Calculated properties

chlorine-passivated Si0.5Ge0.5(100)-2×1 surface with a single Cl bonded to every dimer atom, etch step (*Ge)GeCl3 + *Si-Cl → *Ge-*Si + GeCl4(g), where the two that stay were already bonded before the step (GeCl4 leaving, with a neighbour's Cl; once the site has reacted with 2 HCl), at the Ge that starts bonded to Cl at 2.15, Cl at 2.15, Cl at 2.16 and Ge at 2.49 Å, whose 2.49 Å bond breaks, 1.22 nm² cell; RPBE//r2SCAN+rVV10 (remark: r2SCAN+rVV10 missed its lab check on barriers; includes the strain of a crowded layer; one random arrangement of the alloy); E_act 0.46 eV
surface reaction Al(Me-amd)I2(ads) → Al(Me-amd)I(ads) + I(ads) on IrAl(110) with Al/Ir termination, Me-amd: N,N'-dimethylacetamidinate; rev-vdW-DF2 (remark: this method missed its lab check; the barrier may be too low, as DFT didn't follow the whole path); energy of the activated complex relative to the reactant in the gas phase -2.52 eV